formula  system  functional  remark  isotropic ¹⁴N hyperfine coupling a [MHz]  axial ¹⁴N hyperfine coupling b (A∥ = a + 2b) [MHz]  quadrupole coupling eQVzz/h of ¹⁴N [MHz]  net spin on the atom (in its Voronoi cell) [electrons]  net s spin on the atom (in its PAW sphere) [electrons]  net p spin on the atom (in its PAW sphere) [electrons]
AlN  germanium at the aluminum position next to the hydrogen interstitial (Ge<sub>Al</sub>–H<sub>i</sub>), charge +1, spin 1/2, about Cs symmetry, nucleus: N with 4 Al at 1.87 to 1.90 Å, 2.32 Å from the atom with the most spin  DFT-HSE06  this charge is never the stable one  8.69  3.11  0.08  0.055  0.004  0.038